DFT results

| Compound | Symmetry | System | Functional | Remark | Result |
|---|---|---|---|---|---|
| Si2CGe | Cm | -1% biaxial strain in the (001) plane | GFN1-xTB (tight binding) | - | density of states N(E) averaged over approximately E$_F$ ± 0.4 eV 0.074 states/eV per atom |
| Ti$_2$V$_3$Ge$_3$ | P6$_3$/mcm, No. 193 | - | DFT (PBE) | - | density of states N(E) averaged over approximately E$_F$ ± 0.4 eV 0.884 states/eV per atom; electron spin polarization in an energy window around E$_F$ 12.13 %; maximum spin magnetic moment on a single atom 0.753 μ_B |
| Al$_4$Cu$_{15}$ | P4/mmm, No. 123 | +3% biaxial strain in the (001) plane | DFT-LDA | - | density of states N(E) averaged over approximately E$_F$ ± 0.4 eV 0.303 states/eV per atom; mean biaxial stress (tension positive) 2.802 GPa |
| VMo$_2$WO$_8$ | Pmm2, No. 25 | - | rev-vdW-DF2 | doubtful | density of states N(E) averaged over approximately E$_F$ ± 0.4 eV 0.171 states/eV per atom |
| Al$_4$RhRu$_3$ | P4/mmm, No. 123 | P4/mmm order with 33% unlike pairs | LDA (VWN) | doubtful | density of states N(E) averaged over approximately E$_F$ ± 0.4 eV 0.610 states/eV per atom |
| Al$_{12}$CuAgPt$_2$ | P3m1, No. 156 | at 20 GPa | DFT-LDA | - | density of states N(E) averaged over approximately E$_F$ ± 0.4 eV 0.322 states/eV per atom |
| Pd3Ni4 | R3m | spins ferromagnetic | DFT-LDA | - | density of states N(E) averaged over approximately E$_F$ ± 0.4 eV 1.549 states/eV per atom; electron spin polarization in an energy window around E$_F$ -54.69 %; maximum spin magnetic moment on a single atom 0.771 μ_B |
| W$_2$LiO$_4$ | Fd$\bar{3}$m, No. 227 | at 9 GPa | DFT (PBEsol) | - | density of states N(E) averaged over approximately E$_F$ ± 0.4 eV 0.368 states/eV per atom |